DFT results

With DD-RSH-CAM, we obtain for the point defect $\mathrm{W_{i}}$ in BiSbTe$_3$ [P2/m, monoclinic] (ordered alloy) a closest tungsten–tellurium distance, charge state +3 of 2.79 Å, a closest tungsten–antimony distance, charge state +2 of 2.76 Å and a closest tungsten–tellurium distance, charge state 0 of 2.45 Å.